DFT results

| formula | space group | system | method | remark | result |
|---|---|---|---|---|---|
| the aqueous cleavage of the Si-N bond of Si(OPO(OH)2)(OH)2-NHSiH3 (a cluster model of nitride in phosphoric acid) by H2PO4⁻ | - | 3 further explicit waters, etchant at 1 mol/L, associative path | ωB97M-V/C-PCM//B3LYP-D4 | this method missed its lab check | Gibbs free energy of association of the separated reactants into the reactant complex at 25 °C -43.0 kJ/mol; Gibbs free energy change at 25 °C from the separated reactants to transition state 1 (Si-O bond-forming step) -3.4 kJ/mol; free energy ΔG of the reaction intermediate referenced to infinitely separated reactants (adduct, 25 °C) -35.3 kJ/mol; relative free energy of TS2 at 25 °C (Si-N cleavage, separated reactants taken as zero) -30.2 kJ/mol; ΔG of the product complex vs. separated reactants (25 °C) -69.6 kJ/mol |
| amorphous indium zinc oxide with an atomic In:Zn ratio of 1:1 | - | O atom (bonded to 2 In and 2 Zn; 3.03 Å from the defect) at an O vacancy with one H 3.6 Å away (charge -1; as H on metal; the missing O was bonded to 1 In and 3 Zn; the metals nearest to the vacant site are In at 2.0 Å, Zn at 2.1 Å, In at 2.4 Å, In at 2.6 Å and Zn at 3.1 Å) | LAK on r²SCAN geometries | such values missed their lab check; a learned potential made the glass; it may ionize in a larger cell; metals trap two of the electrons, and in HSE06 such forms are almost never as stable as charge +1 | C_Q(¹⁷O) -2.30 MHz |
| amorphous SiO2 with 4.1 Si-CH3 groups/nm² | - | N atom (in NO; bonded to O, and to C of the surface) of reacted NO (turned into CH3NO (with CH3 from the slab, on Si)), areal coverage of 0.69 per square nanometer | r²SCAN on r²SCAN+rVV10 geometries | one small patch, and a learned potential made the glass; other products may be lower; less sure, as electrons probably drifted into a level that the hole pulls down | final-state partial charge on N from Bader analysis, including the charge of the core hole -0.38 e; spin moment on the nitrogen atom in the core-hole final state 0.33 Bohr magnetons; screening electrons gained by the adsorbate with the core hole (Bader count, which overstates charge transfer) 0.63 |
| Al4Sb3As | P-43m | Pd on Al's site, an ordered alloy, with the pure elements as reservoirs | r²SCAN+rVV10 with HSE06 band edges | not checked against measurements | formation energy with the Fermi level at midgap 1.74 eV; energetically most favorable charge state, Fermi level halfway between VBM and CBM 0.00 e |
| otherwise pristine 2×1-reconstructed silicon (001) surface | - | band of the bend of SiH bonded to Ge and two Si (2 modes per cell) at the reacting site after the step SiH2* → SiH* + H* (bridging neighbouring atoms of two dimers in one row (Ge and Ge)), cell area 2.4 nm² | r²SCAN+rVV10 | not checked against measurements; the product may have lower forms | infrared intensity per cell for polarization perpendicular to the surface 0.0 km/mol |
| monolayer GaTe in the GaSe structure on polar monolayer α-In2Se3 | - | (1×1)/(1×1) cell, polar layer strained to fit, dipole directed at the GaSe-type GaTe on the fourfold-metal side | rev-vdW-DF2 | not checked against measurements; sensitive to the choice of valence shells | interlayer BE 16.52 meV Å⁻²; perpendicular distance between facing atomic planes of neighbouring layers 3.120 Å |
| amorphous In-Ga-Zn oxide (In:Ga:Zn = 3:1:2) | - | O atom (bonded to 3 In; 3.93 Å from the defect) at interstitial H (charge -1; as H on metal; nearest metals Zn at 1.7 Å, In at 1.9 Å, In at 2.2 Å, In at 2.8 Å and In at 3.2 Å) | DFT-r2SCAN | such values missed their lab check; a learned potential made the glass; usually not the lowest form at this charge | C_Q(¹⁷O) 4.40 MHz; electric field gradient asymmetry parameter 0.31 |
| bare (010) surface of NiSi (space group Pnma, b < a and b < c) | - | surface Ni atom (bonded to 4 Si, and to C of the adsorbate; 0.3 Å above the adsorbate-free surface's top heavy atom; one of 2 alike) beside intact adsorbed dicobalt hexacarbonyl tert-butylacetylene, areal coverage of 0.44 per square nanometer | PBEsol ΔSCF on r²SCAN+rVV10 geometries | its lab check passed, but had no case like this; the thin slab distorts; the surface is metastable, as it has a lower form; partly dissociated, with a bond stretched by over 18%; its calibration, in a metal, may not carry over; a bond of the surface opens | Ni 2p3/2 binding energy (referenced to the Fermi level, calibrated to one measured line) 853.22 eV |
| HfSiO4 in non-crystalline form | - | reaction Si-O + CH3OH → Si-OCH3 + H-O of one molecule with one Si-O bond, transition structure for scission of a representative 1.62 Å bond in a 133° Si–O–Si bridge, target Si bound to 4 O, departing O to 2 Si | r²SCAN+rVV10 | a learned potential made the glass | wavenumber of the imaginary mode with the remaining glass immobilised 677 cm⁻¹; interatomic distance from the attacked Si center to the leaving-group O 2.05 Å; distance from the molecule-derived O to the attacked Si site 1.76 Å; O(molecule)–H(transferred) distance 1.13 Å; distance between the leaving O and the transferred H 1.31 Å |
| bare Cu(111) surface | - | reaction W(CO)5* → W(CO)4* + CO* (further dissociation; following W(CO)6 → W(CO)5* + CO*; the grafted W is bonded to four Cu of the surface), 0.88 nm² surface cell | transition-state theory on r²SCAN+rVV10 | not checked against measurements | log10[k(100 °C)/s⁻¹] 3.5; log10[k(200 °C)/s⁻¹] 5.5; log10[k(300 °C)/s⁻¹] 6.8; log10[k(400 °C)/s⁻¹] 7.7 |
| aqueous H3PO4 etching step breaking the Si-O bond of Si(CH2CH2CF3)(CH3)2-OSiH3 (silylated oxide or low-k film cluster model) | - | 3 additional explicit water molecules, 1 M etchant, direct pathway without adduct formation | ωB97M-V/SMD//B3LYP-D4 | this method missed its lab check; the change with temperature is unreliable | ΔG‡ at 80 °C (maximum rise in G from the reactants or any prior minimum) 116.1 kJ/mol; log10 of the Eyring rate constant per bond (s⁻¹) at 80 °C and 1 M etchant -4.3; ΔG‡ at 160 °C (maximum rise in G from the reactants or any prior minimum) 133.3 kJ/mol; log10 of the Eyring rate constant per bond (s⁻¹) at 160 °C and 1 M etchant -3.1 |
| reaction acac* → CH3C(CH)O* + CH3CO* on Co/Si-terminated CoSi2(110) | - | acac: acetylacetonate | RPBE//rev-vdW-DF2 | - | activation energy (Ea) relative to the adsorbed reactant state 0.52 eV |
| amorphous multicomponent oxide with In, Ga and Zn cations in a mole ratio of 1:4:1 | - | O atom (bonded to 2 In and 1 Ga; 3.52 Å from the defect) at an O vacancy holding one H (charge -1; as H on metal; the missing O was bonded to 1 In and 2 Ga; nearest metals Ga at 1.8 Å, Ga at 2.0 Å, In at 2.5 Å, Zn at 3.3 Å and Ga at 3.4 Å) | HSE06 on r²SCAN geometries | such values missed their lab check; a learned potential made the glass; it may ionize in a larger cell; metals trap two of the electrons, and in HSE06 such forms are almost never as stable as charge +1 | C_Q(¹⁷O) 5.20 MHz |
| SiH2I2 adsorbed on Si-terminated PtSi(011) (axes b < a < c) precovered with 4.4 PF3 per nm² | - | 1.58 nm² cell | r²SCAN+rVV10//rev-vdW-DF2 | the same calculation in rev-vdW-DF2 missed its lab check on clean surfaces; the layer has a lower arrangement that the search missed; the search may have missed a lower arrangement of the layer | ΔE_ads (negative for stable adsorption) -0.50 eV |
| gas-phase formation of Ti(CH3O)Cl3 and CH4 from Ti(CH3)Cl3 and CH3OH by protonolysis | - | - | ωB97M-V//ωB97X-D3(BJ) | - | ratio of the Eckart tunneling-corrected to the uncorrected rate constant for the highest TS at 100 °C 3.5; ratio of the Eckart tunneling-corrected to the uncorrected rate constant for the highest TS at 200 °C 2.1; ratio of the Eckart tunneling-corrected to the uncorrected rate constant for the highest TS at 300 °C 1.6; ratio of the Eckart tunneling-corrected to the uncorrected rate constant for the highest TS at 400 °C 1.4 |
| diamond-cubic Ge | - | C–In defect pair (CGe–InGe), at the measured lattice, charge -1, atom: In with 1 C at 2.27 Å and 3 Ge at 2.60 to 2.61 Å, part of the defect | DFT-r2SCAN | - | ground-state Bader charge of In 0.64 e |
| amorphous indium gallium oxide with an atomic In:Ga ratio of 1:2 | - | In atom (bonded to 6 O; 3.36 Å from the defect) at interstitial H (charge -1; as H on metal; nearest metals In at 1.8 Å, Ga at 1.9 Å, Ga at 2.6 Å, In at 2.7 Å and Ga at 3.2 Å) | DFT-r2SCAN | not checked against measurements; a learned potential made the glass; usually not the lowest form at this charge; without the cell's charged background, about 0.2 eV higher per unit of positive charge; with the core hole its sign may differ | In 1s BE shift (initial state only) vs. mean In BE of the defect-free film 0.20 eV; initial-state ΔBE(In 1s) vs. the same atom without the defect 0.02 eV |
| CH3NCH2(a) → CH3NCH(a) + H(a) on the Pt(111) facet | - | - | harmonic transition-state theory on RPBE//rev-vdW-DF2 | - | log10 k_fwd (s⁻¹) at 200 °C 9.4; log10 k_fwd (s⁻¹) at 300 °C 10.2; log10 k_fwd (s⁻¹) at 400 °C 10.8; log10 of the site-normalized backward rate constant in s⁻¹ at unit coverages, 300 °C 4.5; log10 of the reaction probability per incident gas molecule at 300 °C -4.8 |
| B3 AlAs | - | Si–vacancy defect pair (SiAl–VAs), ground-state configuration in each charge state | DFT-HSE06 | not checked against measurements | relaxation volume in charge state 0 -24.0 Å^3; formation energy sensitivity to equibiaxial tensile strain in the (001) plane for the defect with charge 0, ∂E_form/∂ε 119 meV/%; minimum ∂E_form/∂ε over orientations, uniaxial tension along [110] with lateral relaxation, charge state 0 -2 meV/%; highest slope of formation energy vs. tensile strain among defect orientations, uniaxial stress along [110], charge 0 118 meV/% |
| bare α-Al2O3 (0001) substrate | - | F atom (bonded to Si) of intact adsorbed SiF2, areal coverage of 0.73 per square nanometer | HSE06 ΔSCF on r²SCAN+rVV10 geometries | its lab check passed, but had no case like this; partly dissociated, with a bond stretched by over 18%; at best metastable, as a reacted form is lower | F 1s binding energy (referenced to the vacuum level of the adsorbate-free surface, calibrated to one measured line) 690.76 eV |
| amorphous Ga-Zn oxide (Ga:Zn = 2:1) | - | Ga atom (bonded to 4 O; 3.93 Å from the defect) at an O vacancy holding one H (charge +1; as H on metal; the missing O was bonded to 2 Ga and 2 Zn; nearest metals Zn at 1.9 Å, Ga at 1.9 Å, Zn at 2.4 Å, Ga at 2.4 Å and Zn at 3.4 Å) | LAK on r²SCAN geometries | such values missed their lab check; a learned potential made the glass; the sign means little, as η is near 1 | ⁷¹Ga quadrupolar coupling constant C_Q 13.4 MHz |
| aluminum-assisted abstraction RhCl(PF3)2* + Al* → Rh(PF3)2* + AlCl* on Rh(211) precovered with 5.6 Al per nm² | - | surface cell area 1.78 nm² | rev-vdW-DF2 | this method missed its lab check on clean surfaces' barriers; an adsorbed state may be short-lived; it may split as it lands | ΔE‡ from the separately adsorbed reactants 0.00 eV |
| rutile GeO2 | - | Zn dopant on a Ge site (ZnGe), charge 0, spin 1, about Cs symmetry, nucleus: O with 2 Ge at 1.82 to 1.87 Å and 1 Zn at 1.94 Å, 2.52 Å from the atom with the most spin | DD-PBE0 on HSE06 geometries | - | isotropic hyperfine interaction with the oxygen-17 nucleus -15.1 MHz; ¹⁷O anisotropic HFCC A_aniso (A∥ = A_iso + 2A_aniso) -11.9 MHz; electric quadrupole interaction constant eQV_zz/h of O-17 8.59 MHz; net spin within the atom's Voronoi cell 0.144 electrons |
| amorphous InGaZnO4 | - | Ga atom (bonded to 4 O; 3.53 Å from the defect) at an O vacancy holding one H (charge -1; as H on metal; the missing O was bonded to 3 In; nearest metals In at 1.7 Å, In at 1.8 Å, In at 2.2 Å, Zn at 3.1 Å and In at 3.2 Å) | HSE06 on r²SCAN geometries | such values missed their lab check; a learned potential made the glass; it may ionize in a larger cell; metals trap two of the electrons, and in HSE06 such forms are almost never as stable as charge +1 | ⁷¹Ga quadrupolar coupling constant C_Q 14.6 MHz |
| amorphous multicomponent oxide with In, Ga and Zn cations in a mole ratio of 3:2:1 | - | Zn atom (bonded to 4 O; 3.73 Å from the defect) at an O vacancy with two H 2.1 and 4.1 Å away (charge +2; as one H on metal and a hydroxyl; the missing O was bonded to 1 In and 2 Ga; the metals nearest to the vacant site are Ga at 2.4 Å, In at 2.5 Å, Ga at 2.6 Å, In at 3.2 Å and In at 3.3 Å) | HSE06 on r²SCAN geometries | such values missed their lab check; a learned potential made the glass | nuclear quadrupole coupling constant C_Q of ⁶⁷Zn -20.5 MHz |
| reaction Ni(EtCp)2(g) + 7/4 HCHO(g) → Ni(s) + 9/4 cyclo[C(CHCH3)CHCHCHCH](g) + 7/4 H2O(g) | - | - | r²SCAN+rVV10//rev-vdW-DF2 | this method missed its lab check, putting depositions too far uphill | reaction energy (electronic) -0.17 eV; Gibbs free energy change at 200 °C for gaseous reactants and products each at 1 bar -1.09 eV; Gibbs free energy change at 300 °C for gaseous reactants and products each at 1 bar -1.27 eV; Gibbs free energy change at 400 °C for gaseous reactants and products each at 1 bar -1.46 eV |
| intermediate in aqueous Cl2 oxidation of the Ga-P bond in the Ga(OH)2(H2O)-PH2 GaP cluster model | - | 3 further explicit waters, etchant at 1 mol/L, multistep oxidation; at this point: with the bond whole and no new group other than water on the metal after the oxidant has split | B3LYP-D4/C-PCM | - | Ga–P(leaving group) distance 2.735 Å |
| polar o-HfO2 with 6.25% of the cations replaced by Tb and 1.56% of the O sites left vacant as compensation | - | unstressed, a single quasi-random Hf30Tb2O63 supercell, uniform P reversal in which polar and spacer layers trade places | r²SCAN+rVV10 | not checked against measurements; another path to the same state is lower | activation barrier for ferroelectric switching 94.6 meV per formula unit |
| GaAs | F-43m | (111) surface, 19.6 Å slab, relaxed in the 1×1 cell, cut between atomic planes 2.46 Å apart, with Ga outermost on one side and As on the other, on the side cut with Ga outermost, for the As atom 0.76 Å below the outermost atom | DFT-r2SCAN | may depend on the slab's thickness | outward displacement from the ideal bulk position 0.06 Å; in-plane displacement from the bulk position 0.00 Å; partial charge from Bader analysis -0.72 e; minimum As-Ga distance 2.436 Å; local magnetic moment 0.06 Bohr magnetons |
| the gas-phase ligand exchange MoH2Cl3 + SiH4 → MoH3Cl2 + SiH3Cl | - | - | ωB97X-D3(BJ) | - | bond length r(Mo–Cl) (reactant 1, reacting bond) 2.25 Å; Mayer bond order of the first reactant's reacting molybdenum–chlorine bond 1.08; atomic charge of Mo in the first reactant from Hirshfeld population analysis 0.56 e; R_Si–H (reacting bond in reactant 2) 1.48 Å; Mayer bond order of the reacting Si-H bond in the second reactant 0.96; Si Hirshfeld charge (reactant 2) 0.29 e |
| amorphous SnO2 | - | reaction Sn-O + NH3 → Sn-NH2 + H-O of one molecule with one Sn-O bond, at one 2.12 Å bond picked as typical, with the attacked Sn bonded to 6 O, and the leaving O to 4 Sn at angles of 95°, 100° and 117° to the bond | PBE0-D3(BJ) on r²SCAN+rVV10 geometries | the same calculation in r2SCAN+rVV10 missed its lab check on reaction energies; a learned potential made the glass; other bonds change too; the search is unsure in glasses with a metal | reaction energy relative to the gas-phase molecule and the pristine glass (negative = exothermic) 1.75 eV |
| gas-phase ligand exchange Co(Me-amd)2 + Al(CH3)3 → Co(Me-amd)(CH3) + Al(Me-amd)(CH3)2 | - | Me-amd: N,N'-dimethylacetamidinate | transition-state theory with Eckart tunneling on r²SCAN-D4//ωB97X-D3(BJ) | not checked against measurements; in ωB97M-V at 300 °C it's limited by collisions, so only an upper bound; overstated, as the saddle lies below the reactants | log₁₀ of the rate coefficient in cm³ molecule⁻¹ s⁻¹ at 100 °C in the high-pressure limit -9.5; log₁₀ of the rate coefficient in cm³ molecule⁻¹ s⁻¹ at 200 °C in the high-pressure limit -9.5; log₁₀ of the rate coefficient in cm³ molecule⁻¹ s⁻¹ at 300 °C in the high-pressure limit -9.5; log₁₀ of the rate coefficient in cm³ molecule⁻¹ s⁻¹ at 400 °C in the high-pressure limit -9.8 |